Computed values

| crystal | space group | method | color coordinate L* | a* (CIELAB colour) | yellowness (b*) | colour coordinate C* (CIELAB) |
|---|---|---|---|---|---|---|
| rock-salt YAs | Fm-3m | r²SCAN | 66 | 1 | 0.00 | 1 |